formula; symmetry; functional; result
PdGaGeIrTe2; P21/c; r2SCAN+rVV10; magnetic moment 0.0 μB per atom
Hf2Si2AsTe; Pmna; r²SCAN; formation energy -0.7 eV per atom